Calculated properties

## indium gallium zinc oxide in R3m, Rh-on-In substitution (RhIn)
hybrid DFT (HSE06) results
remark: less sure for a partly filled d or f shell; a charge may not be stable; the host's gap may be too narrow
(2+/+) charge transition level above the VBM: 0.13 eV
(2+/+) charge transition level below the CBM: 2.90 eV

## free pair of neutral calcium and gold atoms, lowest electronic state found, head-on collision, by centre-of-mass energy
scalar-relativistic r²SCAN results
remark: not checked against measurements
apsis of the collision at 1 eV: 1.888 Å
apsis of the collision at 3 eV: 1.792 Å
apsis of the collision at 10 eV: 1.602 Å
apsis of the collision at 30 eV: 1.370 Å
apsis of the collision at 100 eV: 1.099 Å
apsis of the collision at 300 eV: 0.862 Å

## Tl-doped In2O3 (Ia-3, 9.5×10²⁰ cm⁻³, 3.12% of In sites substituted), periodic array of neutral dopants, site beside 6 O, at the undoped r2SCAN lattice, site symmetry 2, no spin-orbit coupling
HSE06 on r²SCAN geometries results
remark: not checked against measurements; another form is close in energy, and other methods may prefer it
EV(doped) − EV(undoped) with the host cores aligned: 0.005 eV
Bloch character retained by the valence band edge: 99 %
thallium character of the valence band edge: 1.2 %
conduction-band shift ΔEc relative to the undoped crystal, aligned at the host cores: -0.073 eV
CBM spectral weight: 99 %
projection of the CBM state onto Tl: 4.4 %

## 3-atom Ta cluster on a free-standing MoS2 monolayer with 1/16 of the top-layer S atoms removed, unreacted with the surface
r²SCAN+rVV10 results
remark: this method missed its lab check; rests on an intact structure that is metastable against reacting with the surface; the flat form isn't level
energy of the heaped or upright form less the flat-lying form: 1.01 eV

## gas-phase reaction CaMe2 → CaMe + Me
a collision-limit estimate on PBE0-D3(BJ) results
remark: not checked against measurements
upper-bound log10 k(p→∞) at 200 °C, with k in s⁻¹: -5.6
upper-bound log10 k(p→∞) at 300 °C, with k in s⁻¹: -1.7
upper-bound log10 k(p→∞) at 400 °C, with k in s⁻¹: 1.0

## amorphous HfO2 with 6.7 OH per nm², reaction O-H* + Hf(NMe2)4 → O-Hf(NMe2)3* + HNMe2 (Hf(NMe2)4 = tetrakis(dimethylamido)hafnium) at a full inhibitor layer of hexamethyldisilazane (bound by SiMe3(NHSiMe3) + H* → SiC3H9* + SiC3H11N; 2.5 per nm²), 1.19 nm² cell
r²SCAN+rVV10 results
remark: one patch of a glass that a learned potential made
reacting H···N separation at the transition state: 1.51 Å
reacting Hf···O separation at the transition state: 2.25 Å
reacting O···H separation at the transition state: 1.09 Å
reacting Hf···N separation at the transition state: 2.23 Å

## the aqueous cleavage of the Si-Si bond of Si(OH)3-SiH3 (a cluster model of silicon) by HF2⁻ with NH4⁺, 3 further explicit waters, etchant at 1 mol/L, its parts already together, associative path
ωB97M-V/SMD//B3LYP-D4 results
remark: this method missed its lab check
electronic energy of the third intermediate relative to the separated reactants (with the bond broken and a new group on the center): -15.8 kJ/mol
electronic energy of the fourth transition state relative to the separated reactants (2 H transfers): 7.2 kJ/mol
E_elec(PC) rel. to isolated reactants: -170.8 kJ/mol

## transition state for HfI4 + Si(NH2)4 → Hf(NH2)I3 + SiI(NH2)3 in the gas phase, singlet path; second reactant: a molecular model of an amino group; surface modeled: silicon nitride
ωB97X-D3(BJ) results
remark: another of the model's groups binds in the highest saddle, which may lie too low
forming Si–I bond length: 3.62 Å
Si–I Mayer bond order (forming bond): 0.11